Formula & Space group & Functional & Result \\
\hline
C11H8ClN3O & P-1 & r2SCAN with spin–orbit coupling & valence-band spin splitting 0.00 meV; α (VB spin splitting) 0.00 eV Å; spin splitting Δ$_{CB}$ 0.00 meV; spin-splitting coefficient α$_{CB}$ 0.00 eV Å \\
Li2CuNbS4 & Pmn21 & r2SCAN with spin–orbit coupling & valence-band spin splitting 50 meV; spin splitting Δ$_{CB}$ 2 meV \\
TlRe$_{6}$Se$_{8}$Cl$_{3}$ & P$\bar{1}$ & r2SCAN with spin–orbit coupling & valence-band spin splitting 0.00 meV; α (VB spin splitting) 0.00 eV Å; spin splitting Δ$_{CB}$ 0.00 meV; spin-splitting coefficient α$_{CB}$ 0.00 eV Å \\
Tl$_{2}$YNpO$_{8}$ & Cmmm & r2SCAN with spin–orbit coupling & valence-band spin splitting 0.00 meV; α (VB spin splitting) 0.00 eV Å; spin splitting Δ$_{CB}$ 0.00 meV; spin-splitting coefficient α$_{CB}$ 0.00 eV Å \\
KTlCO3 & C2/c & r2SCAN with spin–orbit coupling & valence-band spin splitting 0.00 meV; α (VB spin splitting) 0.00 eV Å; spin splitting Δ$_{CB}$ 0.00 meV; spin-splitting coefficient α$_{CB}$ 0.00 eV Å \\
stannous fluoride (SnF$_{2}$) & P4$_{2}$/mnm & r2SCAN with spin–orbit coupling & valence-band spin splitting 0.00 meV; α (VB spin splitting) 0.00 eV Å; spin splitting Δ$_{CB}$ 0.00 meV; spin-splitting coefficient α$_{CB}$ 0.00 eV Å \\
C$_{6}$H$_{14}$Cl$_{4}$N$_{4}$ & Pnnm & r2SCAN with spin–orbit coupling & valence-band spin splitting 0.00 meV; α (VB spin splitting) 0.00 eV Å; spin splitting Δ$_{CB}$ 0.00 meV; spin-splitting coefficient α$_{CB}$ 0.00 eV Å \\
LuTa$_{3}$O$_{9}$ & Pnma & r2SCAN with spin–orbit coupling & valence-band spin splitting 0.00 meV; α (VB spin splitting) 0.00 eV Å; spin splitting Δ$_{CB}$ 0.00 meV; spin-splitting coefficient α$_{CB}$ 0.00 eV Å \\
La5AuSe8 & I-4 & r2SCAN with spin–orbit coupling & valence-band spin splitting 0.00 meV; α (VB spin splitting) 0.05 eV Å; spin splitting Δ$_{CB}$ 0.00 meV \\
NiP2S6 & C2 & r2SCAN with spin–orbit coupling & valence-band spin splitting 8 meV; spin splitting Δ$_{CB}$ 11 meV \\
SrZnZr$_{2}$N$_{4}$ & Cmcm & r2SCAN with spin–orbit coupling & valence-band spin splitting 0.00 meV; α (VB spin splitting) 0.00 eV Å; spin splitting Δ$_{CB}$ 0.00 meV; spin-splitting coefficient α$_{CB}$ 0.00 eV Å \\
CsSrGaF6 & P312 & r2SCAN with spin–orbit coupling & valence-band spin splitting 0.00 meV; spin splitting Δ$_{CB}$ 0.00 meV \\
La$_{2}$AgInTe$_{5}$ & Cmc2$_{1}$ & r2SCAN with spin–orbit coupling & valence-band spin splitting 0.00 meV; α (VB spin splitting) 0.14 eV Å; spin splitting Δ$_{CB}$ 25 meV \\
RbBiZnS$_{3}$ & P2$_{1}$/m & r2SCAN with spin–orbit coupling & valence-band spin splitting 0.00 meV; α (VB spin splitting) 0.00 eV Å; spin splitting Δ$_{CB}$ 0.00 meV; spin-splitting coefficient α$_{CB}$ 0.00 eV Å \\
FrKTl$_{2}$Cl$_{8}$ & I$\bar{4}$ & r2SCAN with spin–orbit coupling & valence-band spin splitting 70 meV; spin splitting Δ$_{CB}$ 0.00 meV \\
KCuHfSe$_{2}$S & Cmcm & r2SCAN with spin–orbit coupling & valence-band spin splitting 0.00 meV; α (VB spin splitting) 0.00 eV Å; spin splitting Δ$_{CB}$ 0.00 meV; spin-splitting coefficient α$_{CB}$ 0.00 eV Å \\